First-principles data

A (111) slab of orthorhombic NiGe (without spin polarization) was studied in DFT-r2SCAN, where its surface energy equals 1.43 J/m2.

A (131) slab of TaHf2C3 (C2/m) was studied in DFT-r2SCAN, where its surface energy equals 1.76 J/m2.

The (103) surface of AgCdBeAlS4 (I-4) was studied in r²SCAN+rVV10, where its surface energy equals 0.75 J/m2.

A (001) slab of Bi8Pb4TlNi4 (Pm) (without spin polarization) was studied in DFT-r2SCAN, where its surface energy equals 0.14 J/m2.

Within DFT-r2SCAN, a (112) slab of Pd2CsP4 (I4/mmm) is found to have a surface energy of 0.38 J/m2.

Within r²SCAN+rVV10, a (100) slab of PbSrS2 (P4/mmm) is found to have a surface energy of 0.65 J/m2.

Within r²SCAN+D4, a (001) slab of BiLi2AsS4 (P2_1) is found to have a surface energy of 0.43 J/m2.

A (01-13) slab of W2TeSe2S (P3m1) was studied in r²SCAN+rVV10 (remark: may be polar), where its surface energy equals 1.04 J/m2.

A (10-1) slab of AgBa18N6F17 (P1) was studied in DFT-r2SCAN (remark: may be polar), where its surface energy equals 0.27 J/m2.

Within r²SCAN+rVV10, a (100) slab of AlBiBa2O6 (Fm-3m) is found to have a surface energy of 1.07 J/m2.

The (10-11) surface of PtSn4 (P3121) was studied in DFT-r2SCAN, where its surface energy equals 0.41 J/m2.

Within r²SCAN+rVV10, a (10-14) slab of CdCaSe2 (R-3m) is found to have a surface energy of 0.50 J/m2.

Within DFT-r2SCAN, a (001) slab of Al2SrC2 (Pnma) is found to have a surface energy of 1.07 J/m2.

The (10-1) surface of CaP2O6N2H6 (P21/c) was studied in r²SCAN+rVV10, where its surface energy equals 0.77 J/m2.

A (311) slab of Pd9As8 (Fm-3m) was studied in r²SCAN+rVV10, where its surface energy equals 0.86 J/m2.

Within DFT-r2SCAN, a (21-31) slab of Ga3Sr3Ge2SbO14 (P321) (remark: may be polar) is found to have a surface energy of 1.26 J/m2.

Within DFT-r2SCAN, the (02-21) surface of CuTaO3 (R-3c) is found to have a surface energy of 0.88 J/m2.

Within DFT-r2SCAN, a (201) slab of Pt2AcAs2 (Pnma) (remark: perhaps lowered by a distortion) is found to have a surface energy of 0.90 J/m2.

A (010) slab of PtBaAs2 (Cmcm) was studied in DFT-r2SCAN, where its surface energy equals 0.57 J/m2.

A (10-10) slab of HgXe35 (P-6m2) was studied in r²SCAN+rVV10, where its surface energy equals 0.08 J/m2.

A (010) slab of TcSrO3 (Pnma) was studied in DFT-r2SCAN, where its surface energy equals 1.39 J/m2.

A (21-30) slab of Fe3YSi2 (P6/mmm) was studied in DFT-r2SCAN, where its surface energy equals 2.15 J/m2.

A (110) slab of spinel Rh2CuS4 (Fd-3m) was studied in DFT-r2SCAN, where its surface energy equals 0.96 J/m2.

The (100) surface of LuTi7N8 (Fm-3m) was studied in DFT-r2SCAN, where its surface energy equals 1.38 J/m2.

Within r²SCAN+rVV10, a (31-1) slab of Ta3O6N (Cc) is found to have a surface energy of 1.37 J/m2.

Within DFT-r2SCAN, a (001) slab of AlNdO3 (Imma) is found to have a surface energy of 1.79 J/m2.

The (210) surface of Mg2ZrO4 (P4122) was studied in DFT-r2SCAN, where its surface energy equals 1.50 J/m2.

A (20-21) slab of Al3SbTe6 (P-31c) was studied in DFT-r2SCAN, where its surface energy equals 0.21 J/m2.

A (100) slab of BiAg2IF4 (Pnma) was studied in DFT-r2SCAN, where its surface energy equals 0.13 J/m2.

The (100) surface of IrSi (P213) was studied in DFT-r2SCAN, where its surface energy equals 1.43 J/m2.

Within r²SCAN+rVV10, the (103) surface of chalcopyrite CdSiAs2 (I-42d) is found to have a surface energy of 0.89 J/m2.

Within r²SCAN+rVV10, the (10-11) surface of Sc2Ta2W3Re2 (P-3m1) is found to have a surface energy of 3.19 J/m2.